Within r2SCAN, the (110) surface plane of ordered W0.5Mo0.5Ge2 in P4/mmm (slab thickness = 9.3 Å) is found to have a mean nearest-neighbour (NN) spacing of 2.579 Å, a slab thickness between the outermost nuclei of 7.256 Å and a shortest nearest-neighbor distance of 2.553 Å.